DFT results

Cs2MgHF3 [#71] by r2SCAN meta-GGA → r2SCAN band gap without spin-orbit coupling 4.96 eV
Zr4CuGa3 [Pmm2] by r2SCAN meta-GGA → mean Bader charge on zirconium atoms 1.37 e, mean Bader charge on copper atoms -1.42 e, mean Bader charge on gallium atoms -1.35 e
LaEuPd2As2 [P-3m1], 151Eu Mössbauer spectrum by r2SCAN meta-GGA → δIS (Eu, rel. to EuF3) -8.6 mm/s, quadrupolar coupling constant at the Eu nucleus -2.97 mm/s, europium electric field gradient (Vzz) -2.36 ×10²¹ V/m², ηQ(Eu) 0.12
Hf2Co2Cu [Immm] by r2SCAN meta-GGA → unscreened plasma frequency 3.49 eV, root-mean-square Fermi velocity 3.26 ×10⁵ m/s, resistivity–mean free path product (ρλ) 14.6 ×10⁻¹⁶ Ω m², min. plasma freq. 2.84 eV, largest principal plasma frequency 4.39 eV, resistivity–mean free path product along the best axis 10.1 ×10⁻¹⁶ Ω m²
SrMoO3(SeO3) [P-1] by r2SCAN meta-GGA → shortest Se–O bond length 1.68 angstrom, shortest Mo–O bond length 1.71 angstrom, shortest Sr–O bond length 2.52 angstrom
Zr5Ir6In [#71] by r2SCAN meta-GGA → mean atomic volume 17.5 Å^3/atom
D022 VNi3 [#139] by r2SCAN meta-GGA → mean Bader charge on vanadium atoms 1.16 e, mean Bader charge on nickel atoms -0.39 e
Na2PdH2F8 [#12] by r2SCAN with spin–orbit coupling → valence-band spin splitting 0.00 meV, k-linear spin-splitting coefficient of the valence band 0.00 eV Å, SOC-induced conduction-band spin splitting 0.00 meV, SOC-induced spin-splitting parameter α (conduction band) 0.00 eV Å
BaCrSbO6 [#149] by r2SCAN+U → net magnetization 0.00 μB/atom
Sr3Cu4Ga4 [#71] by r2SCAN meta-GGA → R(450 nm) 57 %, R(550 nm) 65 %, R(633 nm) 65 %, R(650 nm) 65 %
Ni5IrZn4 [P4/mmm] by r2SCAN meta-GGA → Ir spin moment magnitude (with SOC) 0.56 μB, total spin moment M_spin with spin–orbit coupling (SOC) 1.35 μB per formula unit
C8H7N3O3 [#9] by r2SCAN+rVV10 → valence-band separation Ev1 − Ev2 0.09 eV
ScAm(BO3)2 [R-3] by r2SCAN meta-GGA → abs(CQ) for B 2.67 MHz, highest NQR transition frequency for B 1.33 MHz, oxygen electric field gradient (Vzz) -5.47 ×10²¹ V/m², ηQ(O) 0.84, abs(CQ) for O 3.39 MHz, highest NQR transition frequency for O 0.919 MHz
LiMn2TiO6 [P1] by r2SCAN+U → NV (300 K) 1.8e+19 per cm³, valence-band separation Ev1 − Ev2 within the VBM spin channel 1.20 eV, energy spacing ΔE between the α- and β-spin valence-band tops 1.49 eV
SrMgPdGa [#160] by r2SCAN meta-GGA → unscreened Drude plasma frequency ħω_p 4.49 eV, smallest eigenvalue of the unscreened plasma frequency tensor 2.44 eV, lowest bulk plasmon energy 10.66 eV, LSPR quality factor −ε′/ε″ (λ = 633 nm) 0.71, fraction of incident sunlight absorbed by an opaque specimen 38 %, daylight transmission at 10 nm thickness 45 %
double perovskite LiSr2ReO6 [#225] by r2SCAN meta-GGA → shortest Re–O bond length 1.87 angstrom, shortest Li–O bond length 2.05 angstrom, shortest Sr–O bond length 2.78 angstrom
Na2CrMoO4 [#10] by r2SCAN+U shifted to the HSE06 gap → direct absorption onset at α = 1 μm⁻¹ 3.22 eV, calculated blueshift of the absorption onset from the bandgap 0.22 eV, direct absorption onset at α = 10 μm⁻¹ 3.54 eV, α_direct at λ = 589 nm 0.00 per μm, ideal solar cell efficiency for a 0.5 μm thick absorber with direct absorption only 2.9 %
Ca5CuZn4 [#123] by r2SCAN meta-GGA → ρλ along the worst axis 13.2 ×10⁻¹⁶ Ω m²
Ta2Ni3Pd4 [#12] by r2SCAN meta-GGA → density of states at the Fermi level 0.55 per eV per atom
Zr2Pd9Ge [#123] by r2SCAN meta-GGA → unscreened plasma frequency 2.16 eV, root-mean-square Fermi velocity 3.81 ×10⁵ m/s, resistivity–mean free path product (ρλ) 43.4 ×10⁻¹⁶ Ω m², min. plasma freq. 1.24 eV, largest principal plasma frequency 2.49 eV, resistivity–mean free path product along the best axis 32.8 ×10⁻¹⁶ Ω m²
Ca4NiGa [#15] by r2SCAN meta-GGA → abs(CQ) for Ga 27.2 MHz, highest NQR transition frequency for Ga 13.7 MHz
Ca6AuIn5 [#65] by r2SCAN meta-GGA → gold 5d occupation number per atom 9.8, EF-referenced center of mass of the occupied Au 5d partial DOS -4.39 eV, indium 5s occupation number per atom 1.6, EF-referenced center of mass of the occupied In 5s partial DOS -5.28 eV, indium 5p occupation number per atom 2.8, EF-referenced center of mass of the occupied In 5p partial DOS -1.58 eV
CaAl2As2O7 [#155] by r2SCAN meta-GGA → valence-band separation Ev1 − Ev2 0.00 eV
In2ZrSe3 [#11] by r2SCAN+rVV10 → shortest Zr–Se bond length 2.62 angstrom, shortest In–Se bond length 2.87 angstrom